First-principles data

the Σ25 (710)[001] symmetric tilt grain boundary in β-Sn was studied in DFT (r2SCAN) (remark: this method missed its lab check; r2SCAN puts another bulk phase lower; may depend on the cell's size; the boundary is a wide layer), where its grain-boundary free volume per unit area equals -0.08 Å.